Calculated properties

Q: What does PBE+D3(BJ) give for ordered BiSbSe₁.₂₅S₀.₂₅Te₁.₅ [Pm]?
A: The average distance between S and its 3 nearest neighbours is 2.770 angstrom and the average distance between Se and its 3 nearest neighbours is 2.990 angstrom.

Q: What does DFT (PBEsol) give for ordered Si₀.₂₅Ge₀.₇₅ [P3m1]?
A: The E_f is 0.03 eV per atom.

Q: What does PET-OMAD-S (machine-learned potential) give for the (11-20) surface of CuPt-ordered Ga2AsSb [R3m] (6.4 Å film)?
A: The surface energy σ is 0.54 J/m2.

Task: estimate the TASK result for ordered Mg₀.₅Zn₀.₅Ga₂O₄ [F-43m] (remark: doubtful).
Answer: directionally averaged hole effective mass (harmonic mean) 2.418 m₀